Calculated properties

Q: What does BEEF-vdW on rescaled rev-vdW-DF2 geometries give for the Si-terminated tetragonal MoSi<sub>2</sub>(112) surface with one Si atom at 2.5 Å depth replaced by Hf (remark: the same calculation in rev-vdW-DF2 missed its lab check on pure metals)?
A: The substitution energy of Hf for Si relative to bulk Hf and bulk Si is 0.94 eV and the E<sub>seg</sub> (vs. equivalent site 4.4 Å deep, negative when this site is preferred) is -0.23 eV.

Task: estimate the BEEF-vdW on rescaled rev-vdW-DF2 geometries result for Pt substituting for one Mo atom at a depth of 3.0 Å in Mo(100) (remark: the same calculation in rev-vdW-DF2 missed its lab check on pure metals).
Answer: substitution energy of Pt for Mo relative to bulk Pt and bulk Mo 0.45 eV and E<sub>seg</sub> (vs. equivalent site 4.6 Å deep, negative when this site is preferred) 0.22 eV

Q: What does r2SCAN+rVV10 on rescaled rev-vdW-DF2 geometries give for F in place of one Si atom in the top plane of the Ni/Si-terminated NiSi(010) surface (axes b < a < c, F relaxes off the site) (remark: the same calculation in rev-vdW-DF2 missed its lab check on pure metals; metastable, as the impurity lies lower away from the site)?
A: The formation energy of substitutional F on the Si site relative to HF(g) − 1/2 H<sub>2</sub>(g) and Si(s) is 0.20 eV and the E<sub>seg</sub> (vs. equivalent site 5.0 Å deep, negative when this site is preferred) is -2.47 eV.

Q: What does rev-vdW-DF2 give for a single C-for-Ti substitution 4.2 Å deep in the Si-terminated C49-TiSi<sub>2</sub>(021) slab (axes a < c < b, C relaxes off the site) (remark: this method missed its lab check on pure metals; the real surface would probably be partly covered by its own adatoms)?
A: The ΔE<sub>sub</sub> for C replacing Ti, with μ(C) = E(CH<sub>4</sub>, gas) − 2 E(H<sub>2</sub>, gas) and μ(Ti) = E(solid Ti) per atom is 5.37 eV and the E<sub>seg</sub> (vs. equivalent site 4.5 Å deep, negative when this site is preferred) is -0.14 eV.

Q: What does BEEF-vdW on rescaled rev-vdW-DF2 geometries give for N in place of one Ta atom 0.9 Å below the N-terminated ε-TaN(10-11) surface (N displaced from the lattice site after relaxation) (remark: the same calculation in rev-vdW-DF2 missed its lab check on pure metals; metastable, as a structure with a displaced host atom lies over 1 eV lower)?
A: The E<sub>subst</sub> for N replacing Ta, with μ(N) = E(NH<sub>3</sub>, gas) − (3/2)E(H<sub>2</sub>, gas) and μ(Ta) = E(solid Ta) per atom is 3.78 eV and the E<sub>seg</sub> (vs. equivalent site 3.3 Å deep, negative when this site is preferred) is -1.92 eV.

Q: What does RPBE on rescaled rev-vdW-DF2 geometries give for W substituting for one Cu atom at a depth of 5.4 Å in Cu(100) (remark: the same calculation in rev-vdW-DF2 missed its lab check on pure metals)?
A: The substitution energy of W for Cu relative to bulk W and bulk Cu is 2.03 eV.

Task: estimate the rev-vdW-DF2 result for a substitutional iodine impurity on a host site 4.5 Å below the stepped (211) face of rhodium (remark: this method missed its lab check on pure metals).
Answer: formation energy of substitutional I on the Rh site relative to HI(g) − 1/2 H<sub>2</sub>(g) and Rh(s) 2.35 eV

Task: estimate the BEEF-vdW on rescaled rev-vdW-DF2 geometries result for Cl substituting for one Ti atom at a depth of 4.5 Å in Ti(0001) (Cl displaced from the lattice site after relaxation) (remark: the same calculation in rev-vdW-DF2 missed its lab check on pure metals; magnetic, but relaxed without spin; a whole plane shifted sideways, so it may depend on the slab's size).
Answer: formation energy of substitutional Cl on the Ti site relative to HCl(g) − 1/2 H<sub>2</sub>(g) and Ti(s) 1.22 eV

Task: estimate the r2SCAN+rVV10 on rescaled rev-vdW-DF2 geometries result for one In atom in Ru(0001) (substitutional site, top surface layer) (remark: the same calculation in rev-vdW-DF2 missed its lab check on pure metals).
Answer: E<sub>subst</sub> for In replacing Ru, with μ(In) = E(InH<sub>3</sub>, gas) − (3/2)E(H<sub>2</sub>, gas) and μ(Ru) = E(solid Ru) per atom -3.65 eV and E<sub>seg</sub> (vs. equivalent site 4.2 Å deep, negative when this site is preferred) -2.54 eV

Q: What does r2SCAN+rVV10 on rescaled rev-vdW-DF2 geometries give for substitutional Rh at the Al site 2.1 Å below the Al/Ni-terminated NiAl(110) surface (remark: the same calculation in rev-vdW-DF2 missed its lab check on pure metals)?
A: The substitution energy of Rh for Al relative to bulk Rh and bulk Al is 1.36 eV and the E<sub>seg</sub> (vs. equivalent site 4.2 Å deep, negative when this site is preferred) is 0.05 eV.

Q: What does BEEF-vdW on rescaled rev-vdW-DF2 geometries give for substitutional Sb at the Rh site 2.3 Å below the Al/Rh-terminated RhAl(110) surface (remark: the same calculation in rev-vdW-DF2 missed its lab check on pure metals; metastable, as a structure with a displaced host atom lies over 1 eV lower)?
A: The E<sub>subst</sub> for Sb replacing Rh, with μ(Sb) = E(SbH<sub>3</sub>, gas) − (3/2)E(H<sub>2</sub>, gas) and μ(Rh) = E(solid Rh) per atom is 2.57 eV and the E<sub>seg</sub> (vs. equivalent site 4.3 Å deep, negative when this site is preferred) is -1.07 eV.